Compound & Space group & System & Method & Remark & Result \\
\hline
gas-phase reaction Al(CH3CH(CH2)CH3)2(CH2CHCH2) → Al(CH3CH(CH2)CH3)2 + CH2CHCH2 & - & - & ωB97M(2)//PBE0-D3(BJ) & not checked against measurements & ΔH_298K of reaction 292.3 kJ mol⁻¹ \\
InGaZnO4 & P2/m & S on O's site, with its cations ordered, on the O site with 3 In + 1 Zn neighbours at a mean 2.12 Å, net spin 0 μB at charge +4 and 1 μB at charge +3 & HSE06 + one-dimensional multiphonon theory & it has rearranged away from the named sites; one charge is never the lowest (negative U); an unsure charge correction; from an extrapolated curve; other routes probably dominate; such values missed their lab check badly, and real capture can be far faster & electron-capture cross section of the +4 charge state at 300 K, direct multiphonon process 5.7e-17 cm²; electron-capture cross section of the +4 charge state at 150 K, direct multiphonon process 1.5e-18 cm²; electron-capture cross section of the +4 charge state at 450 K, direct multiphonon process 2.9e-16 cm²; nonradiative electron capture coefficient at 300 K, direct multiphonon emission, for a center initially in charge state +4 1.3e-09 cm³/s; E_σ for electron capture near 300 K, initial charge state q = +4 0.12 eV \\
amorphous In-Ga-Zn-O (In:Ga:Zn = 1:1:4) & - & Zn atom (bonded to 4 O at 1.97 to 2.04 Å), pristine, quenched model 3 & LAK on r2SCAN geometries & such values missed their lab check; a learned potential made the glass; the sign means little, as η is near 1 & electric quadrupole interaction constant C_Q(⁶⁷Zn) 11.8 MHz \\
gas-phase dissociative ionization e⁻ + AlEtCl → AlCl + C2H5⁺ + 2 e⁻ & - & - & PBE0-D3(BJ)//ωB97X-D3(BJ) & not checked against measurements & thermochemical threshold at 0 K 9.48 eV \\